With r2SCAN+rVV10, we obtain for AlSi6C7H (P-3m1) (orbitals: Al C H Si) a layer exfoliation energy of 20.3 meV/Å^2, an Al s-orbital character of the VBM in the freestanding monolayer of 0.00 %, a relative Al-p weight at the valence band edge of the isolated layer of 1 %, a C s-orbital character of the VBM in the freestanding monolayer of 0.00 %, a relative C-p weight at the valence band edge of the isolated layer of 95 % and a H s-orbital character of the VBM in the freestanding monolayer of 0.00 %.

Calculations on KSr2(CN2)2 (P3m1) with r2SCAN+rVV10 yield a layer exfoliation energy of 36.7 meV/Å^2 and an exfoliation energy excluding the vdW contribution of 32.3 meV/Å^2.

Calculations on Ge3As2Te6 (Cm) with rev-vdW-DF2 yield a layer exfoliation energy of 30.9 meV/Å^2.

With r2SCAN+rVV10, we obtain for Bi3Mn2SbSeS7 (Cm) a layer exfoliation energy of 32.8 meV/Å^2 and an exfoliation energy excluding the vdW contribution of 14.3 meV/Å^2.

With r2SCAN+rVV10, we obtain for 1T-vanadium(II) chloride (P-3m1) a layer exfoliation energy of 14.1 meV/Å^2.

Calculations on PtRhSe2Cl2 (P21/m) with rev-vdW-DF2 yield a layer exfoliation energy of 17.4 meV/Å^2.

Calculations on Cd2In2Se5 (R3m) with r2SCAN+U+rVV10 yield a layer exfoliation energy of 33.2 meV/Å^2 and an exfoliation energy excluding the vdW contribution of 18.1 meV/Å^2.

With r2SCAN+rVV10, we obtain for massicot (lead(II) oxide) a layer exfoliation energy of 22.6 meV/Å^2.